{"formula": "LiTa3O8", "sg": "P21/c", "case": "electrons", "xc": "r2SCAN with spin–orbit coupling", "Seebeck coefficient at 900 K and a carrier concentration of 1e+18 cm⁻³ [μV/K]": -790, "Seebeck coefficient at 900 K and a carrier concentration of 1e+19 cm⁻³ [μV/K]": -591, "Seebeck coefficient at 900 K and a carrier concentration of 1e+20 cm⁻³ [μV/K]": -393, "Seebeck coefficient at 900 K and a carrier concentration of 1e+21 cm⁻³ [μV/K]": -197}
{"formula": "pyrite-type PtP2", "sg": "Pa-3, no. 205", "case": "mobile holes (h⁺)", "xc": "HSE06 with spin–orbit coupling", "Seebeck coefficient at 900 K and a carrier concentration of 1e+18 cm⁻³ [μV/K]": 677, "Seebeck coefficient at 900 K and a carrier concentration of 1e+19 cm⁻³ [μV/K]": 479, "Seebeck coefficient at 900 K and a carrier concentration of 1e+20 cm⁻³ [μV/K]": 284, "Seebeck coefficient at 900 K and a carrier concentration of 1e+21 cm⁻³ [μV/K]": 113}
{"formula": "CaTi4O9 (calcium titanium oxide)", "sg": "P4/n, no. 85", "case": "mobile holes (h⁺)", "xc": "HSE06 with spin–orbit coupling", "Seebeck coefficient at 900 K and a carrier concentration of 1e+18 cm⁻³ [μV/K]": 838, "Seebeck coefficient at 900 K and a carrier concentration of 1e+19 cm⁻³ [μV/K]": 639, "Seebeck coefficient at 900 K and a carrier concentration of 1e+20 cm⁻³ [μV/K]": 441, "Seebeck coefficient at 900 K and a carrier concentration of 1e+21 cm⁻³ [μV/K]": 241}
{"formula": "In2ZnSeS3", "sg": "P1, no. 1", "case": "mobile holes (h⁺)", "xc": "r2SCAN with spin–orbit coupling", "Seebeck coefficient at 900 K and a carrier concentration of 1e+18 cm⁻³ [μV/K]": 721, "Seebeck coefficient at 900 K and a carrier concentration of 1e+19 cm⁻³ [μV/K]": 523, "Seebeck coefficient at 900 K and a carrier concentration of 1e+20 cm⁻³ [μV/K]": 331, "Seebeck coefficient at 900 K and a carrier concentration of 1e+21 cm⁻³ [μV/K]": 167}
{"formula": "HgCu2SiSeS3", "sg": "Cm, no. 8", "case": "conduction-band electrons", "xc": "HSE06 with spin–orbit coupling", "Seebeck coefficient at 900 K and a carrier concentration of 1e+18 cm⁻³ [μV/K]": -450, "Seebeck coefficient at 900 K and a carrier concentration of 1e+19 cm⁻³ [μV/K]": -260, "Seebeck coefficient at 900 K and a carrier concentration of 1e+20 cm⁻³ [μV/K]": -129}
{"formula": "cubic perovskite PbCsF3", "case": "mobile holes (h⁺)", "xc": "HSE06 with spin–orbit coupling", "Seebeck coefficient at 900 K and a carrier concentration of 1e+18 cm⁻³ [μV/K]": 500, "Seebeck coefficient at 900 K and a carrier concentration of 1e+19 cm⁻³ [μV/K]": 305, "Seebeck coefficient at 900 K and a carrier concentration of 1e+20 cm⁻³ [μV/K]": 132}
{"formula": "SrGeF6", "sg": "R-3", "case": "holes", "xc": "HSE06 with spin–orbit coupling", "remark": "The holes are so heavy that they may hop rather than move in bands, which the calculation assumes", "Seebeck coefficient at 900 K and a carrier concentration of 1e+18 cm⁻³ [μV/K]": 930, "Seebeck coefficient at 900 K and a carrier concentration of 1e+19 cm⁻³ [μV/K]": 732, "Seebeck coefficient at 900 K and a carrier concentration of 1e+20 cm⁻³ [μV/K]": 533, "Seebeck coefficient at 900 K and a carrier concentration of 1e+21 cm⁻³ [μV/K]": 335}
{"formula": "BiTa3O9", "sg": "P21/m", "case": "electrons", "xc": "HSE06 with spin–orbit coupling", "Seebeck coefficient at 900 K and a carrier concentration of 1e+18 cm⁻³ [μV/K]": -813, "Seebeck coefficient at 900 K and a carrier concentration of 1e+19 cm⁻³ [μV/K]": -615, "Seebeck coefficient at 900 K and a carrier concentration of 1e+20 cm⁻³ [μV/K]": -417, "Seebeck coefficient at 900 K and a carrier concentration of 1e+21 cm⁻³ [μV/K]": -218}
{"formula": "Ga3AlO6 (gallium aluminum oxide)", "sg": "P-1, no. 2", "case": "mobile holes (h⁺)", "xc": "HSE06 with spin–orbit coupling", "Seebeck coefficient at 900 K and a carrier concentration of 1e+18 cm⁻³ [μV/K]": 823, "Seebeck coefficient at 900 K and a carrier concentration of 1e+19 cm⁻³ [μV/K]": 624, "Seebeck coefficient at 900 K and a carrier concentration of 1e+20 cm⁻³ [μV/K]": 426, "Seebeck coefficient at 900 K and a carrier concentration of 1e+21 cm⁻³ [μV/K]": 227}
{"formula": "TiO(SO4)", "sg": "C2/c", "case": "electrons", "xc": "HSE06 with spin–orbit coupling", "Seebeck coefficient at 900 K and a carrier concentration of 1e+18 cm⁻³ [μV/K]": -805, "Seebeck coefficient at 900 K and a carrier concentration of 1e+19 cm⁻³ [μV/K]": -607, "Seebeck coefficient at 900 K and a carrier concentration of 1e+20 cm⁻³ [μV/K]": -409, "Seebeck coefficient at 900 K and a carrier concentration of 1e+21 cm⁻³ [μV/K]": -214}
{"formula": "ZrH2P2O6", "sg": "P-3, no. 147", "case": "conduction-band electrons", "xc": "r2SCAN with spin–orbit coupling", "Seebeck coefficient at 900 K and a carrier concentration of 1e+18 cm⁻³ [μV/K]": -758, "Seebeck coefficient at 900 K and a carrier concentration of 1e+19 cm⁻³ [μV/K]": -560, "Seebeck coefficient at 900 K and a carrier concentration of 1e+20 cm⁻³ [μV/K]": -365, "Seebeck coefficient at 900 K and a carrier concentration of 1e+21 cm⁻³ [μV/K]": -197}
{"formula": "BaZn(CO3)F2", "sg": "P63/m", "case": "holes", "xc": "HSE06 with spin–orbit coupling", "remark": "The holes are so heavy that they may hop rather than move in bands, which the calculation assumes", "Seebeck coefficient at 900 K and a carrier concentration of 1e+18 cm⁻³ [μV/K]": 859, "Seebeck coefficient at 900 K and a carrier concentration of 1e+19 cm⁻³ [μV/K]": 661, "Seebeck coefficient at 900 K and a carrier concentration of 1e+20 cm⁻³ [μV/K]": 463, "Seebeck coefficient at 900 K and a carrier concentration of 1e+21 cm⁻³ [μV/K]": 261}
{"formula": "Ag2CuPS4", "sg": "I-4", "case": "electrons", "xc": "r2SCAN with spin–orbit coupling", "Seebeck coefficient at 900 K and a carrier concentration of 1e+18 cm⁻³ [μV/K]": -484, "Seebeck coefficient at 900 K and a carrier concentration of 1e+19 cm⁻³ [μV/K]": -293, "Seebeck coefficient at 900 K and a carrier concentration of 1e+20 cm⁻³ [μV/K]": -155, "Seebeck coefficient at 900 K and a carrier concentration of 1e+21 cm⁻³ [μV/K]": -114}
{"formula": "Ca3MgSe4 (calcium magnesium selenide)", "sg": "P4/mmm, no. 123", "case": "conduction-band electrons", "xc": "r2SCAN with spin–orbit coupling", "Seebeck coefficient at 900 K and a carrier concentration of 1e+18 cm⁻³ [μV/K]": -591, "Seebeck coefficient at 900 K and a carrier concentration of 1e+19 cm⁻³ [μV/K]": -394, "Seebeck coefficient at 900 K and a carrier concentration of 1e+20 cm⁻³ [μV/K]": -208, "Seebeck coefficient at 900 K and a carrier concentration of 1e+21 cm⁻³ [μV/K]": -83}
{"formula": "As5Te7I", "sg": "Cm, no. 8", "case": "mobile holes (h⁺)", "xc": "HSE06 with spin–orbit coupling", "Seebeck coefficient at 900 K and a carrier concentration of 1e+18 cm⁻³ [μV/K]": -195, "Seebeck coefficient at 900 K and a carrier concentration of 1e+19 cm⁻³ [μV/K]": 125, "Seebeck coefficient at 900 K and a carrier concentration of 1e+20 cm⁻³ [μV/K]": 269, "Seebeck coefficient at 900 K and a carrier concentration of 1e+21 cm⁻³ [μV/K]": 95}
{"formula": "Mg2Ag2TeO6", "sg": "C2/m, no. 12", "case": "mobile holes (h⁺)", "xc": "HSE06 with spin–orbit coupling", "Seebeck coefficient at 900 K and a carrier concentration of 1e+18 cm⁻³ [μV/K]": 722, "Seebeck coefficient at 900 K and a carrier concentration of 1e+19 cm⁻³ [μV/K]": 523, "Seebeck coefficient at 900 K and a carrier concentration of 1e+20 cm⁻³ [μV/K]": 326, "Seebeck coefficient at 900 K and a carrier concentration of 1e+21 cm⁻³ [μV/K]": 142}
{"formula": "Ba4Zn3F14 (barium zinc fluoride)", "sg": "P-62m, no. 189", "case": "mobile holes (h⁺)", "xc": "HSE06 with spin–orbit coupling", "remark": "The holes are so heavy that they may hop rather than move in bands, which the calculation assumes", "Seebeck coefficient at 900 K and a carrier concentration of 1e+18 cm⁻³ [μV/K]": 918, "Seebeck coefficient at 900 K and a carrier concentration of 1e+19 cm⁻³ [μV/K]": 719, "Seebeck coefficient at 900 K and a carrier concentration of 1e+20 cm⁻³ [μV/K]": 520, "Seebeck coefficient at 900 K and a carrier concentration of 1e+21 cm⁻³ [μV/K]": 317}
{"formula": "NdPdBi", "sg": "F-43m", "case": "holes", "xc": "r2SCAN with spin–orbit coupling", "remark": "The undoped crystal's own electrons and holes change the coefficient by 10 μV/K or more up to 10¹⁹ per cm³ at 300 K, up to 10¹⁹ at 600 K and up to 10²⁰ at 900 K, and the second set's often at heavier doping and lower temperature too. Those values, of which some even have their sign reversed, hang on the gap, and on giving electrons and holes the same relaxation time. In the DFT code and without spin-orbit coupling, HSE06 gives these bands a gap of 0.35 eV", "Seebeck coefficient at 900 K and a carrier concentration of 1e+18 cm⁻³ [μV/K]": -20, "Seebeck coefficient at 900 K and a carrier concentration of 1e+19 cm⁻³ [μV/K]": -2, "Seebeck coefficient at 900 K and a carrier concentration of 1e+20 cm⁻³ [μV/K]": 103}
{"formula": "rock-salt SnTe", "case": "mobile holes (h⁺)", "xc": "r2SCAN with spin–orbit coupling", "remark": "The undoped crystal's own electrons and holes change the coefficient by 10 μV/K or more up to 10¹⁸ per cm³ at 300 K, up to 10¹⁹ at 600 K and up to 10²⁰ at 900 K, and the second set's often at heavier doping and lower temperature too. Those values hang on the gap, and on giving electrons and holes the same relaxation time. r2SCAN usually makes a gap too narrow. HSE06 gives these bands a gap of 0.06 eV", "Seebeck coefficient at 900 K and a carrier concentration of 1e+18 cm⁻³ [μV/K]": 63, "Seebeck coefficient at 900 K and a carrier concentration of 1e+19 cm⁻³ [μV/K]": 103, "Seebeck coefficient at 900 K and a carrier concentration of 1e+20 cm⁻³ [μV/K]": 197, "Seebeck coefficient at 900 K and a carrier concentration of 1e+21 cm⁻³ [μV/K]": 91}
{"formula": "orthorhombic MgSiN2", "sg": "Pna21, no. 33", "case": "conduction-band electrons", "xc": "r2SCAN with spin–orbit coupling", "Seebeck coefficient at 900 K and a carrier concentration of 1e+18 cm⁻³ [μV/K]": -507, "Seebeck coefficient at 900 K and a carrier concentration of 1e+19 cm⁻³ [μV/K]": -312, "Seebeck coefficient at 900 K and a carrier concentration of 1e+20 cm⁻³ [μV/K]": -135}
{"formula": "orthorhombic SiAs2", "case": "mobile holes (h⁺)", "xc": "HSE06 with spin–orbit coupling", "Seebeck coefficient at 900 K and a carrier concentration of 1e+18 cm⁻³ [μV/K]": 623, "Seebeck coefficient at 900 K and a carrier concentration of 1e+19 cm⁻³ [μV/K]": 426, "Seebeck coefficient at 900 K and a carrier concentration of 1e+20 cm⁻³ [μV/K]": 240, "Seebeck coefficient at 900 K and a carrier concentration of 1e+21 cm⁻³ [μV/K]": 87}
{"formula": "Tl2SnO3", "sg": "Pnma", "case": "electrons", "xc": "r2SCAN with spin–orbit coupling", "Seebeck coefficient at 900 K and a carrier concentration of 1e+18 cm⁻³ [μV/K]": -629, "Seebeck coefficient at 900 K and a carrier concentration of 1e+19 cm⁻³ [μV/K]": -434, "Seebeck coefficient at 900 K and a carrier concentration of 1e+20 cm⁻³ [μV/K]": -261, "Seebeck coefficient at 900 K and a carrier concentration of 1e+21 cm⁻³ [μV/K]": -108}
{"formula": "RhBa2TeO6", "sg": "R-3m, no. 166", "case": "conduction-band electrons", "xc": "HSE06 with spin–orbit coupling", "Seebeck coefficient at 900 K and a carrier concentration of 1e+18 cm⁻³ [μV/K]": -771, "Seebeck coefficient at 900 K and a carrier concentration of 1e+19 cm⁻³ [μV/K]": -581, "Seebeck coefficient at 900 K and a carrier concentration of 1e+20 cm⁻³ [μV/K]": -383, "Seebeck coefficient at 900 K and a carrier concentration of 1e+21 cm⁻³ [μV/K]": -188}
{"formula": "AcOBr", "sg": "P4/nmm, no. 129", "case": "conduction-band electrons", "xc": "r2SCAN with spin–orbit coupling", "Seebeck coefficient at 900 K and a carrier concentration of 1e+18 cm⁻³ [μV/K]": -553, "Seebeck coefficient at 900 K and a carrier concentration of 1e+19 cm⁻³ [μV/K]": -356, "Seebeck coefficient at 900 K and a carrier concentration of 1e+20 cm⁻³ [μV/K]": -171}